Calculated properties

We ran r²SCAN on a (101) slab of Ti₄Fe₂Pd₃Sn₄ in P4₂/nmc and found that its work function is 4.23 eV. When PdZn₁₁ in P6₃/mmc is calculated with r²SCAN, the average volume per atom is 14.0 A^3/atom. We ran r²SCAN+U on Zn₂FeScO₅ in P2/m and found that its formation enthalpy is -2.31 eV atom⁻¹. We ran r²SCAN on a (331) slab of Na₂O in Fm3̄m and found that its surface energy γ is 0.59 J/m². When BaNi₂TiO₆ in I4/mcm is calculated with r²SCAN+U, the density ρ is 4.97 g/cm³, the decomposition energy ΔEd (compound minus competing phases) is 292 meV/atom and the electronic density of states at the Fermi level N(EF) is 0.13 per eV per atom. We ran r²SCAN on MgSiO₃ in P2₁/c and found that its formation enthalpy is -2.84 eV atom⁻¹. In the lab, MgSiO3 (orthoenstatite, Pbca) shows a formation enthalpy of -1546 kJ/mol (298 K). When Sc₂Br₃ in C2/m is calculated with r²SCAN+rVV10, the rigidity modulus is 12 GPa and the elastic modulus is 31 GPa. We ran r²SCAN on Mo₂Co₃Si in P6₃/mmc (remark: the magnetic order is undecided) and found that its net spin moment is 0.11 Bohr magnetons per atom. When Ga₇C in C2/m is calculated with r²SCAN, the average volume per atom is 18.1 A^3/atom. When RhAu₃Sb₂ in P2/m is calculated with r²SCAN+rVV10, the computed Eg is 0.00 eV. When Ti5Ta5N8 in P63/mmc is calculated with r²SCAN, the formation enthalpy is -1.53 eV atom⁻¹. We ran r²SCAN+rVV10 on NiAgZnBi₂ in P4/nmm and found that its density ρ is 10.67 g/cm³, its decomposition energy ΔEd (compound minus competing phases) is 156 meV/atom, its cohesive energy is 2.92 eV atom⁻¹ and its electronic density of states at the Fermi level N(EF) is 0.39 per eV per atom. When CeBi₃Ir₄O₁₄ in R3̄m is calculated with r²SCAN, the formation enthalpy is -1.40 eV atom⁻¹. We ran r²SCAN+U on NiFeHfO₅ in P2₁/c and found that its density ρ is 7.05 g/cm³ and its decomposition energy ΔEd (compound minus competing phases) is 73 meV/atom. We ran r²SCAN on Ag₂Ir₂O₅ in P1 and found that its net spin moment is 0.00 Bohr magnetons per atom. We ran r²SCAN on HfTaN₃ in Pcca and found that its formation enthalpy is -1.59 eV atom⁻¹. When Mg₃Ta₂N₄ in P2₁/m (ISPIN = 1) is calculated with r²SCAN, the formation enthalpy is -1.17 eV atom⁻¹. When Li₄IrO₄ in I4/m is calculated with r²SCAN, the highest magnetic moment on any atom is 1.26 μ_B, the saturation magnetisation μ_0M_s is 0.00 T and the energy gain of the FM state over the most stable alternative spin configuration is -9 meV per magnetic atom. When Fe₃Co₄Sn in P4/mmm is calculated with r²SCAN, the bulk modulus is 185 GPa. When MgVMo3N6 in P6322 is calculated with GGA-PBEsol, the average volume per atom is 9.8 A^3/atom. We ran r²SCAN on Sc₂TiSi in P4₂/n and found that its highest magnetic moment on any atom is 0.40 μ_B, its saturation magnetisation μ_0M_s is 0.29 T, its absolute DOS spin polarization at EF is 3 % and its energy gain of the FM state over the most stable alternative spin configuration is 4.7 meV per magnetic atom. When Mn₃IrCu₂ in C2/m is calculated with r²SCAN, the density ρ is 10.09 g/cm³, the decomposition energy ΔEd (compound minus competing phases) is 73 meV/atom, the cohesive energy is 4.27 eV atom⁻¹ and the electronic density of states at the Fermi level N(EF) is 0.39 per eV per atom. When Nb₄Si₃ in C2/c is calculated with r²SCAN, the formation enthalpy is -0.51 eV atom⁻¹. We ran r²SCAN on ReFeNi₂ in P1̄ (remark: the magnetic order is undecided) and found that its net spin moment is 1.04 Bohr magnetons per atom.